anatase-type TiO2 containing 1 interstitial H and 1 Ti-site Nd for every 8 formula units, lowest arrangement found, stress-free, space group P1, the ideal anatase cell's axes a ≤ b by PBEsol on r2SCAN+rVV10 geometries (remark: not checked against measurements) → average a-axis dynamical effective charge of titanium 6.17 e, average Z*bb(Ti) 5.83 e, Born effective charge along c averaged over all Ti ions 5.39 e, average a-axis dynamical effective charge of neodymium 4.26 e, average Z*bb(Nd) 3.76 e, Born effective charge along c averaged over all Nd ions 4.42 e
alpha-Al2O3 in R-3c, Sn on Al's site, charge +1, no free-carrier scattering, averaged over directions by PBEsol (partly with r2SCAN force constants) + T-matrix and Boltzmann transport (remark: the same calculation in r2SCAN missed its lab check on dopants that give free carriers; the defect's scattering is probably a little low) → defect density required to reduce the lattice thermal conductivity by 10% at room temperature 2.5e+19 per cm³, defect density required to reduce the lattice thermal conductivity by 50% at room temperature 4.6e+20 per cm³
amorphous SiO2 with 4.1 OH per nm², C atom (in a molecule with no bond to the surface; bonded to 2 H and 2 C; one of 2 alike) of intact adsorbed trimethyl(pyrrolidino)silane, coverage 0.69 per nm² by r2SCAN ΔSCF on r2SCAN+rVV10 geometries (remark: not checked against measurements; one small patch, and a learned potential made the glass; the surface is metastable, as it has a lower form; at best metastable, as a reacted form is lower) → core-level C 1s binding-energy shift (relative to C bonded to 2 H and 2 C in gaseous SiMe3(NC4H8)) -0.27 eV, initial-state part of the C 1s shift (relative to C bonded to 2 H and 2 C in gaseous SiMe3(NC4H8)) 0.48 eV, final-state (screening) part of the C 1s shift (relative to C bonded to 2 H and 2 C in gaseous SiMe3(NC4H8)) -0.75 eV
CH3NCHCH adsorbed on Co/Si-terminated CoSi(100) by rev-vdW-DF2 → Bader charge on the adsorbate (net) -0.95 e, ΔΦ_ads at an area of 1.17 nm² per adsorbate -0.56 eV, highest harmonic vibrational frequency of the adsorbate 3001 cm^-1